First-principles data

W₅Re₂O₂₂ (P1̄, No. 2) by r²SCAN+U+rVV10 → mass density 6.97 g/cm3, energy relative to the most stable decomposition products 38 meV per atom
MgInAlTe4 (I-4) by r²SCAN+rVV10 → mass density 4.79 g/cm3, energy relative to the most stable decomposition products -2 meV per atom, atomization energy per atom 3.25 eV per atom
YFeAl₂ (Cmcm, No. 63) by r2SCAN meta-GGA → mass density 4.47 g/cm3, energy relative to the most stable decomposition products 105 meV per atom, atomization energy per atom 4.32 eV per atom, DOS at the Fermi level 0.55 per eV per atom
BaW6O12 (R-3) by r2SCAN meta-GGA → mass density 9.92 g/cm3, energy relative to the most stable decomposition products 0 meV per atom, atomization energy per atom 6.64 eV per atom
LaCo₂P₄ (I4/mmm, No. 139) by DFT (PBEsol) → mass density 5.67 g/cm3, energy relative to the most stable decomposition products 87 meV per atom, DOS at the Fermi level 0.63 per eV per atom
CsBa₅Ti₁₇NbSb₂₄ (Fmm2, No. 42) by r²SCAN+rVV10 → mass density 6.49 g/cm3, energy relative to the most stable decomposition products 1 meV per atom, atomization energy per atom 4.27 eV per atom, DOS at the Fermi level 0.35 per eV per atom
LiP₃ (I2₁2₁2₁, No. 24) by r²SCAN+rVV10 → mass density 2.05 g/cm3, energy relative to the most stable decomposition products 135 meV per atom, atomization energy per atom 3.29 eV per atom
Li2MnC (P6/mmm) by r2SCAN meta-GGA → mass density 2.71 g/cm3, energy relative to the most stable decomposition products 207 meV per atom, atomization energy per atom 3.36 eV per atom, DOS at the Fermi level 0.21 per eV per atom
NaTi₂O₂N (P3̄m1, No. 164) by r2SCAN meta-GGA → mass density 4.50 g/cm3, energy relative to the most stable decomposition products -39 meV per atom, atomization energy per atom 5.98 eV per atom, DOS at the Fermi level 0.28 per eV per atom
SrCa(O₂)₂ (C2, No. 5) by r²SCAN+rVV10 → mass density 3.89 g/cm3, energy relative to the most stable decomposition products 21 meV per atom, atomization energy per atom 4.75 eV per atom
Ti29N31 (P4/mmm) by r2SCAN meta-GGA → mass density 5.24 g/cm3, energy relative to the most stable decomposition products 39 meV per atom, atomization energy per atom 6.60 eV per atom, DOS at the Fermi level 0.39 per eV per atom
Ca₄Ge₂S₃ (R3̄m, No. 166) by r²SCAN+rVV10 → mass density 3.22 g/cm3, atomization energy per atom 4.76 eV per atom
Ba₄SiSb₄ (P4₂/nmc, No. 137) by r2SCAN meta-GGA → mass density 4.94 g/cm3, energy relative to the most stable decomposition products 38 meV per atom, atomization energy per atom 3.61 eV per atom
Y₂CdSe₄ (Imma, No. 74) by r²SCAN+rVV10 → mass density 5.39 g/cm3, energy relative to the most stable decomposition products 70 meV per atom, atomization energy per atom 4.68 eV per atom
TiNi5Te2 (I4/mmm) by r2SCAN meta-GGA → mass density 7.45 g/cm3, energy relative to the most stable decomposition products -6 meV per atom, atomization energy per atom 4.39 eV per atom, DOS at the Fermi level 0.37 per eV per atom
Ba₂CuRuO₆ (P6₃/mmc, No. 194) by r2SCAN meta-GGA → mass density 6.68 g/cm3, atomization energy per atom 5.02 eV per atom